| crystal | space group | system | functional | remark | result |
|---|---|---|---|---|---|
| zinc-blende GaAs | F-43m, #216 | nearest-neighbor B_Ga–O_As pair, defect charge +1, Cs point symmetry | HSE06 at r²SCAN's lattice | the structure may be metastable in r2SCAN | B–O bond length at the defect (64-site supercell, single k-point) 1.308 Å |
| MgO | Fm-3m | B on Mg's site next to Ti on Mg's site, charge -1, Cs symmetry | r2SCAN | - | d(B–O) at the defect 1.374 Å; total magnetic moment (spin contribution) 2 μ_B |